Calculated properties

Calculations on a free-standing Hf0.5Zr0.5O2 slab (parent phase: polar orthorhombic Pca21, orientation: (001), cation layers: 6) (NH3 coverage of 2 per 26 Å² on each side, polar axis along [001], Hf and Zr on alternating planes, faces identified by the as-cut polarization) with r2SCAN+rVV10 (remark: not checked against measurements; the film left that phase as it relaxed, and what it became depends on the search; sensitive to the arrangement of H) yield a vacuum level offset ΔE_vac (positive polar face minus negative polar face) of -1.17 eV.
With r2SCAN+rVV10//rev-vdW-DF2, we obtain for the reaction CH3F* → CH3* + F* on Al-terminated θ-CuAl2(001) (remark: the same calculation in rev-vdW-DF2 missed its lab check; a structure isn't fully relaxed) an activation energy from the adsorbed reactant of 0.42 eV and a TS energy vs. gas-phase reactant of 0.13 eV.
Calculations on the reaction O-[C3H9Si]* + AlMe2(OiPr) → O-AlMe(OiPr)* + [C3H9Si]Me (AlMe2(OiPr) = isopropoxodimethylaluminium) at a full inhibitor layer of (dimethylamino)trimethylsilane (bound by SiMe3(NMe2) + H* → SiC3H9* + C2H7N; 2.8 per nm²), less one molecule per cell, on OH-terminated amorphous SiO2 (4.1 OH nm⁻²) (surface cell area 1.45 nm²) with optB88-vdW//r2SCAN+rVV10 (remark: not checked against measurements; one patch of a glass that a learned potential made; the slab has a lower form) yield a saddle-point energy relative to the isolated reactants of 0.49 eV, a ΔE‡ (from the adsorbed state) of 1.67 eV, an adsorbed-product state energy with respect to the isolated reactants of -1.41 eV and a net reaction energy with reactants and products at infinite separation of -1.27 eV.
With DFT (r2SCAN), we obtain for Mo self-diffusion along the Σ19 (116)[1-10] symmetric tilt grain boundary in bcc Mo (remark: this method missed its lab check) a total activation energy for diffusion along [1-10] of 1.15 eV.